First-principles data

| Compound | Case | Functional | Remark | Result |
|---|---|---|---|---|
| non-crystalline In–Ga–Zn oxide with [In]:[Ga]:[Zn] = 3:1:2 | O atom (bonded to 3 In and 1 Zn; 3.99 Å from the defect) at interstitial H (charge -1; as H on metal; nearest metals In at 1.8 Å, Zn at 2.0 Å, Ga at 2.7 Å, In at 2.8 Å and Zn at 2.9 Å) | LAK on r2SCAN geometries | such values missed their lab check; a learned potential made the glass; usually not the lowest form at this charge; includes a lasting rearrangement of the glass | ¹⁷O C_Q -1.48 MHz |
| amorphous In-Ga-Zn oxide (In:Ga:Zn = 10:1:1) | O atom (bonded to 3 In and 1 Ga at 2.06 to 2.31 Å), defect-free, quenched sample 7 | DFT (r2SCAN) | such values missed their lab check; a learned potential made the glass | ¹⁷O C_Q 1.73 MHz; asymmetry parameter of the nuclear quadrupole interaction 0.78 |
| amorphous ternary oxide containing indium and gallium in a mole ratio of 1 to 2 | O atom (bonded to 1 In and 2 Ga at 1.88 to 2.18 Å), quenched structure 4, no defects | DFT (r2SCAN) | such values missed their lab check; a learned potential made the glass | ¹⁷O C_Q 5.72 MHz; asymmetry parameter of the nuclear quadrupole interaction 0.85 |
| amorphous ternary oxide containing gallium and zinc in a mole ratio of 1 to 2 | O atom (bonded to 1 Ga and 3 Zn; 3.35 Å from the defect) at an O vacancy (charge 0; the missing O was bonded to 1 Ga and 3 Zn; nearest metals Zn at 1.6 Å, Zn at 1.7 Å, Ga at 1.8 Å, Zn at 2.3 Å and Zn at 3.5 Å) | HSE06 on r2SCAN geometries | such values missed their lab check; a learned potential made the glass | ¹⁷O C_Q 2.47 MHz |
| non-crystalline In–Ga–Zn oxide with [In]:[Ga]:[Zn] = 3:1:1 | O atom (bonded to 2 In and 1 Zn at 1.97 to 2.20 Å), quenched structure 5, no defects | HSE06 on r2SCAN geometries | such values missed their lab check; a learned potential made the glass | ¹⁷O C_Q -4.28 MHz |
| amorphous ternary oxide containing indium and zinc in a mole ratio of 1 to 3 | O atom (bonded to 2 In and 2 Zn; 3.79 Å from the defect) at an O vacancy holding one H (charge +1; as H on metal; the missing O was bonded to 1 In and 3 Zn; nearest metals Zn at 2.0 Å, Zn at 2.1 Å, In at 2.4 Å, Zn at 2.8 Å and Zn at 3.4 Å) | DFT (r2SCAN) | such values missed their lab check; a learned potential made the glass | ¹⁷O C_Q 1.18 MHz; asymmetry parameter of the nuclear quadrupole interaction 0.16 |
| amorphous In-Ga-Zn oxide (In:Ga:Zn = 5:1:6) | O atom (bonded to 1 In, 1 Ga and 2 Zn; 2.47 Å from the defect) at an O vacancy with one H 2.7 Å away (charge -1; as H on metal; the missing O was bonded to 2 In and 2 Zn; the metals nearest to the vacant site are In at 1.7 Å, Zn at 1.9 Å, In at 2.0 Å, Zn at 2.7 Å and Ga at 3.6 Å) | LAK on r2SCAN geometries | such values missed their lab check; a learned potential made the glass; it may ionize in a larger cell; metals trap two of the electrons, and in HSE06 such forms are almost never as stable as charge +1 | ¹⁷O C_Q 1.46 MHz |
| amorphous Ga-Zn oxide (Ga:Zn = 5:1) | O atom (bonded to 2 Ga and 1 Zn; 3.98 Å from the defect) at interstitial H (charge +1; as a hydroxyl; nearest metals Ga at 2.3 Å, Zn at 2.3 Å, Ga at 2.7 Å, Ga at 3.0 Å and Ga at 3.6 Å) | LAK on r2SCAN geometries | such values missed their lab check; a learned potential made the glass | ¹⁷O C_Q 5.25 MHz |